Simulation summary

low-density amorphous structure of InGaZnO4 at 5.24 grams per cubic centimetre, O atom (bonded to 2 Ga and 1 Zn; 3.70 Å from the defect) at an O vacancy holding one H (charge -1; as H on metal; the missing O was bonded to 2 In and 2 Zn; nearest metals In at 1.7 Å, Zn at 1.8 Å, In at 2.1 Å, Zn at 2.3 Å and Ga at 3.4 Å) by LAK on r²SCAN geometries (remark: such values missed their lab check; a learned potential made the glass; it may ionize in a larger cell; metals trap two of the electrons, and in HSE06 such forms are almost never as stable as charge +1) => NQCC C_Q for ¹⁷O 4.09 MHz